| Compound | Symmetry | Case | Method | Mean electron mass [electron masses] |
|---|---|---|---|---|
| Tl2As2SnS6 | P-3 | +2.4% biaxial strain in the (0001) plane, other dimensions held | GLLB-SC | 0.43 |